| Crystal | Space group | System | Functional | Remark | Result |
|---|---|---|---|---|---|
| Ca3HgO4 | No. 123 | - | DFT (PBE) | - | hole mass (harmonic mean over directions) 0.605 m_e |
| ordered Mg0.8Cd0.2S | No. 160 | - | r2SCAN meta-GGA | - | hole mass (harmonic mean over directions) 0.662 m_e |
| BVO4 | No. 82 | +1.6% strain applied along the [110] axis | r2SCAN meta-GGA | - | hole mass (harmonic mean over directions) 2.174 m_e |
| ordered Mo0.5W0.5S0.5Se1.5 | No. 156 | -3% strain applied along the [0001] axis | GFN1-xTB (tight binding) | doubtful: it relaxed to a cell whose proportions differ from the given one's by over 8% | hole mass (harmonic mean over directions) 0.544 m_e; energy relative to the unstrained cell 5.297 meV/atom; uniaxial stress, positive in tension -3.281 GPa |
| ordered Sn0.25Ge0.5Si0.25O2 | No. 35 | +2% biaxial strain in (001), no Poisson relaxation | DFT (PBE) | - | hole mass (harmonic mean over directions) 1.493 m_e; energy relative to the unstrained cell 8.795 meV/atom; mean in-plane stress, positive in tension 7.157 GPa |
| ordered PbSn0.5Ge0.5F4 | No. 99 | - | DFT-LDA | - | hole mass (harmonic mean over directions) 3.073 m_e |
| ordered Sn0.5Si0.5O2 | No. 5 | under 4 GPa pressure | r²SCAN+rVV10 | doubtful | hole mass (harmonic mean over directions) 5.992 m_e |
| TaVMoO8 | No. 8 | (100)-plane biaxial strain: -1.5% | r2SCAN meta-GGA | - | hole mass (harmonic mean over directions) 2.163 m_e; energy relative to the unstrained cell 5.398 meV/atom; mean in-plane stress, positive in tension -4.106 GPa |
| Rb2Au2Ti2PN3 | No. 42 | - | DFT (PBEsol) | - | hole mass (harmonic mean over directions) 0.540 m_e |
| Ba3Pb3Nb4S16 | C2/m | - | DFT (PBE) | - | hole mass (harmonic mean over directions) 1.403 m_e |
| GaAlBN3 | No. 156 | under 3 GPa pressure | LAK | - | hole mass (harmonic mean over directions) 0.596 m_e |
| ordered TiPtGe0.5Si0.5 | No. 160 | (0001)-plane biaxial strain: +1.6% | DFT (PBE) | - | hole mass (harmonic mean over directions) 0.686 m_e; energy relative to the unstrained cell 7.447 meV/atom; mean in-plane stress, positive in tension 4.504 GPa |